{"formula": "ReIr7", "sg": "P4/mmm, No. 123", "xc": "r²SCAN", "density [g/cc]": 22.34, "cohesive energy per atom [eV per atom]": 7.25, "DOS(E_F) [per eV per atom]": 0.822}
{"formula": "NbBO4", "sg": "I41/amd", "xc": "r²SCAN", "shear modulus G [GPa]": 158, "elastic modulus [GPa]": 399}
{"formula": "CrTa5N3", "sg": "Cm, No. 8", "xc": "r²SCAN", "formation energy per atom [eV per atom]": -0.89}
{"formula": "CuIrO3", "sg": "P2/m, No. 10", "xc": "r²SCAN", "formation energy per atom [eV per atom]": -0.80}